| Crystal | Space group | Functional | Remark | Result |
|---|---|---|---|---|
| Ta4WRh | P4/mmm | DFT (r2SCAN) | metallic, and in good metals electrons carry most of the heat | bulk modulus divided by modulus of rigidity 3.24; longitudinal elastic wave velocity (vl) 4.52 km s⁻¹; transverse acoustic velocity 2.11 km s⁻¹; vm 2.38 km s⁻¹; Debye temperature θD 276 K; κph,min 0.74 W/mK |
| hexagonal Hf3Pt2AuZn3 | P-62m | DFT (r2SCAN) | - | ρ × λ (worst axis) 34.7 ×10⁻¹⁶ Ω m² |
| Hf2TiNi2 | P4/mbm | DFT (r2SCAN) | - | real part of the relative permittivity at 633 nm -3.7; imaginary permittivity ε″ at 633 nm 18 |
| hexagonal Y2(SeO3)3 | P63/m | DFT (r2SCAN) | - | electron DOS mass mde 1.4 mₑ; Nc at room temperature 4.3e+19 cm^-3; energy difference between the first and second conduction bands 0.11 eV; hole effective mass mh* 9.7 mₑ; m*_DOS,h 16 mₑ; valence band effective density of states Nv at room temperature 1.6e+21 cm^-3 |